First-principles data

Tl2SnSb2Se6 (space group P-3)
functional: a learned potential, harmonic, on a structure that the potential relaxed and DFT didn't
lowest optical phonon at Γ (negative if imaginary) by a learned potential: 33 cm⁻¹
highest phonon at Γ without the LO shift by a learned potential: 237 cm⁻¹
lowest phonon among the waves that double the cell (negative if imaginary) by a learned potential: -8 cm⁻¹
most imaginary phonon (negative, or 0 if there is none) by a learned potential: -8 cm⁻¹
top of the phonon spectrum by a learned potential: 248 cm⁻¹

Al₃BN₄ (space group Cm)
functional: a learned potential, harmonic, on a structure that the potential relaxed and DFT didn't
lowest optical phonon at Γ (negative if imaginary) by a learned potential: 152 cm⁻¹
highest phonon at Γ without the LO shift by a learned potential: 862 cm⁻¹
lowest phonon among the waves that double the cell (negative if imaginary) by a learned potential: -90 cm⁻¹
most imaginary phonon (negative, or 0 if there is none) by a learned potential: -90 cm⁻¹
top of the phonon spectrum by a learned potential: 1074 cm⁻¹

SrSiO₃ (space group Pm3̄m)
functional: a learned potential, harmonic, on a structure that the potential relaxed and DFT didn't
lowest optical phonon at Γ (negative if imaginary) by a learned potential: 264 cm⁻¹
highest phonon at Γ without the LO shift by a learned potential: 658 cm⁻¹
lowest phonon among the waves that double the cell (negative if imaginary) by a learned potential: 170 cm⁻¹
most imaginary phonon (negative, or 0 if there is none) by a learned potential: 0 cm⁻¹
top of the phonon spectrum by a learned potential: 855 cm⁻¹
mean phonon frequency by a learned potential: 418 cm⁻¹

HfTi3 (space group P6/mmm)
functional: a learned potential, harmonic, on a structure that the potential relaxed and DFT didn't
lowest optical phonon at Γ (negative if imaginary) by a learned potential: 68 cm⁻¹
highest phonon at Γ without the LO shift by a learned potential: 237 cm⁻¹
lowest phonon among the waves that double the cell (negative if imaginary) by a learned potential: 50 cm⁻¹
most imaginary phonon (negative, or 0 if there is none) by a learned potential: 0 cm⁻¹
top of the phonon spectrum by a learned potential: 278 cm⁻¹
mean phonon frequency by a learned potential: 174 cm⁻¹

AgMgF₃ (space group R3̄c)
functional: a learned potential, harmonic, on a structure that the potential relaxed and DFT didn't
lowest optical phonon at Γ (negative if imaginary) by a learned potential: -26 cm⁻¹
highest phonon at Γ without the LO shift by a learned potential: 511 cm⁻¹
lowest phonon among the waves that double the cell (negative if imaginary) by a learned potential: 49 cm⁻¹
top of the phonon spectrum by a learned potential: 585 cm⁻¹